formula; case; method; dTS(C-H), breaking bond [Å]; absolute value of the transition-state imaginary frequency, frozen slab [cm-1]; total net Bader charge of the adsorbed species in the TS geometry [e]; zero-point vibrational energy correction to the forward reaction barrier [eV]
step c-[CH2CH2CH2CHCHCH](ad) → chd(ad) + H(ad) on the (100) facet of Rh; chd: 1,3-cyclohexadiene; rev-vdW-DF2; 1.43; 653; -0.08; -0.14
CH3CH2CH2* → CH3CHCH2* + H* step on a θ-CuAl2(101) slab with mixed Al/Cu termination; -; rev-vdW-DF2; 1.72; 594; -0.74; -0.16
dissociation of adsorbed HCOOH into COOH* and H* on Ru(0001) bearing 1.3 hexafluoroacetylacetonate per nm²; 1.59 nm² cell, hfac: hexafluoroacetylacetonate; rev-vdW-DF2; 1.40; 481; -0.47; -0.17